Computed values

formula  space group  method  result  experiment
Na₂KPO₄  #11  HSE06 hybrid DFT  theoretical least direct gap 6.23 eV  -
BiLiTe₂  #43  a switching path (energies and Berry phases in r²SCAN+D4)  ideal switching field 1.1 MV/cm  -
AlKF₄  #38  r2SCAN meta-GGA  density 2.84 g/cm³; energy above competing phases 14 meV/atom; cohesive energy 4.97 eV/atom  -
Bi₂TlK₂  #62  r²SCAN+rVV10  volume 38.8 Å³/atom  -
CoSr₂SbO₆  #2  r²SCAN+U  density 6.06 g/cm³; energy above competing phases -2 meV/atom  -
Tl₉SbTe₃S₃  #1  HSE06 hybrid DFT  theoretical band gap 0.89 eV  -
SrBaSi₄  #119  r2SCAN meta-GGA  width of the hyperbolic range of photon energy 0.00 eV; chroma C* 12; lightness L* 70; redness a* 9; yellowness b* 7; least plasma energy over polarisations 2.59 eV  -
AlIn₃Se₅S  #6  r2SCAN meta-GGA  density 4.96 g/cm³; energy above competing phases 45 meV/atom; cohesive energy 3.41 eV/atom  -
SnLi₂O₃  #12  HSE06 hybrid DFT  theoretical least direct gap 5.35 eV; density 5.04 g/cm³; energy above competing phases -39 meV/atom  SnLi2O3 (β, C2/c): density = 4.98 g/cm³ (single crystal, X-ray density, X-ray diffraction)
MoMg₂Te₂Cl₄  #156  an independent-particle absorption spectrum (r²SCAN+rVV10, shifted to HSE06's gap)  birefringence at 589 nm 1.070; refractive index at 589 nm 3.16; theoretical height of the onset of absorption above the band gap 0.00 eV  -
Sn₂Cs₂O₃  #166  a calculation of effective masses (r²SCAN on LDA's structure, without spin-orbit coupling)  hole mass in the lightest direction 0.23 mₑ; hole mass in the heaviest direction 0.30 mₑ; density-of-states mass of the holes 0.24 mₑ; holes' distance to the next band at their edge 2.25 eV; holes' least distance to the next band, among the states near their edge 2.15 eV; mean mass of the heavier carrier 0.42 mₑ  -
MnZrSi  #62  r2SCAN meta-GGA  spin polarisation of the current 0.0 %; lowest plasma frequency of any direction 1.09 eV; highest plasma frequency of any direction 1.53 eV; resistivity times mean free path 64.9 10⁻¹⁶ Ω m²; resistivity times mean free path, along the best axis 50.1 10⁻¹⁶ Ω m²; resistivity times mean free path, along the worst axis 89.1 10⁻¹⁶ Ω m²  -